Simulation summary

RuZn2Al6 in P-62m, #189; rev-vdW-DF2; density of states within about 0.2 eV of the Fermi level 0.367 states/eV per atom
Cd2BN2Cl in C2/c; PBEsol0; lowest optical phonon at the zone centre (negative if imaginary) 38.26 cm⁻¹
Be4CdS5 in I-4m2, #119; HSE06; calculated smallest direct gap 3.843 eV; hole mass (harmonic mean over directions) 0.626 m_e
Sn3GeSi in R3m, #160; r²SCAN; volume 29.4 Å³/atom
B19 MoIr, -2% isotropic strain within the (001) plane; HSEsol+SOC; density of states within about 0.2 eV of the Fermi level 0.552 states/eV per atom; mean Fermi velocity 6.174 10⁵ m/s; energy relative to the unstrained cell 28.29 meV/atom; mean in-plane stress, positive in tension -16.26 GPa
Sc3RhAl3Si2 in P-62m, #189; r²SCAN; density 4.079 g/cm³; mean distance to the nearest neighbour 2.629 Å; lattice constant a 6.591 Å; lattice constant c 4.057 Å; mean distance from the Rh site to its 9 nearest neighbours 2.635 Å
vanadium diantimonide in I4/mcm, #140, -1% isotropic strain within the (110) plane; r²SCAN; strain normal to the (110) plane 0.547 %
V4CN in P-3m1, #164; PBEsol; volume 10.4 Å³/atom